DFT results

formula; space group; system; functional; remark; result
monoclinic HfO2(010) between Mo(110) electrodes with 5.6 more O per nm²; -; "Mo atom (bonded to 1 Si at 2.47 Å and 12 Mo at 2.62 to 3.15 Å; bonded to the added Si; 2.3 Å into the electrode from the electrode's outer plane) at Si on Mo's site (0.4 Å into the electrode from the electrode's outer plane) in a stack"; PBEsol ΔSCF on r²SCAN geometries; "atoms' shifts narrowly missed their lab check; one small model of the interface; includes a wider rearrangement of the stack"; "core-level Mo 3d binding-energy shift (relative to the same atom without the defect) -0.15 eV; initial-state part of the Mo 3d shift (relative to the same atom without the defect) -0.13 eV; final-state (screening) part of the Mo 3d shift (relative to the same atom without the defect) -0.02 eV"
molybdenite (MoS2); #194; W_Mo–V_S pair, 2H polytype, at the measured lattice, charge 0, atom: Mo with 5 S at 2.37 to 2.39 Å and 1 W at 3.06 Å, 2.4 Å from the defect; HSE06 ΔSCF on r²SCAN geometries; such values missed their lab check, which had only other elements; core-level Mo 3d binding-energy shift (relative to the perfect crystal) -0.11 eV